| Formula | Functional | Unit-cell edge length a [Å] | Cell parameter along the c axis [Å] | ρ [g/cm3] | Average nearest-neighbor distance ⟨dNN⟩ [Å] | Shortest C–X distance (X in the first shell) [Å] | Maximum first-shell bond length around carbon [Å] | experiment |
|---|---|---|---|---|---|---|---|---|
| Ti2CGe MAX phase | r²SCAN | 3.086 | 12.89 | 5.633 | 2.274 | 2.122 | 2.122 | a = 3.079, c = 12.93 Å (H-phase, X-ray diffraction), density = 5.68 g/cm³ (theoretical density from lattice parameters) |